formula	case	functional	remark	O–Si bond length of the newly formed bond in the product [Å]
non-crystalline SiO$_{2}$ with 4.1 surface OH groups per square nanometer	reaction CH3O3S* + H2O → MeSO3H + OH* at a full inhibitor layer of methanesulfonic acid (bound by MeSO3H + OH* → CH3SO3* + H2O; 3.4 per nm²), 1.45 nm² cell	r2SCAN+rVV10	one patch of a glass that a learned potential made; the slab has a lower form	1.61